DFT-r2SCAN run on NiAgCu2 [R3m] finished: density of states within about 0.2 eV of the Fermi level = 0.521 states/eV per atom
DFT-r2SCAN run on Sc4PdGa3 [P4/mmm], (110) surface, 7.0 Å film finished: density of states within about 0.2 eV of the Fermi level = 0.985 states/eV per atom
DFT (LDA) run on ordered Sn0.25Ge0.75 [I-42d] finished: density of states within about 0.2 eV of the Fermi level = 0.036 states/eV per atom
AM05 run on Ta2Ni3Zn [P63/mmc], (10-10) surface, 12.6 Å film finished: density of states within about 0.2 eV of the Fermi level = 1.097 states/eV per atom
DFT-r2SCAN run on WMn2Ga(1 1 0) surface [Fm-3m], d_slab = 6.2 Å finished: density of states within about 0.2 eV of the Fermi level = 0.728 states/eV per atom, spin polarisation near the Fermi level = 4.18 %, largest spin moment on one atom = 3.775 μB
DFT (LDA) run on Ti2In2N(10-11) surface [R-3m], d_slab = 10.8 Å finished: density of states within about 0.2 eV of the Fermi level = 0.710 states/eV per atom
r²SCAN+SOC run on Hf2MoPtSi2(0 1 0) surface [Pmc21], d_slab = 15.4 Å finished: density of states within about 0.2 eV of the Fermi level = 0.701 states/eV per atom
optPBE-vdW run on Hf3NbN4(11-20) surface [R-3m], d_slab = 7.9 Å finished: density of states within about 0.2 eV of the Fermi level = 0.534 states/eV per atom
DFT-HSE06 run on Sc6Zr2Ag(10-10) surface [P-62m], d_slab = 21.8 Å finished: density of states within about 0.2 eV of the Fermi level = 1.047 states/eV per atom
mTASK run on BaFeRhAs2(1 0 0) surface [I-4m2], d_slab = 7.9 Å finished: density of states within about 0.2 eV of the Fermi level = 0.451 states/eV per atom, spin polarisation near the Fermi level = 30.35 %, largest spin moment on one atom = 3.226 μB
DFT-r2SCAN run on In5Sn(10-10) surface [R32], d_slab = 4.9 Å (remark: doubtful) finished: density of states within about 0.2 eV of the Fermi level = 0.381 states/eV per atom
vdW-DF-cx run on Ti3Ga, (111) thin film, roughly 9 angstroms thick finished: density of states within about 0.2 eV of the Fermi level = 1.480 states/eV per atom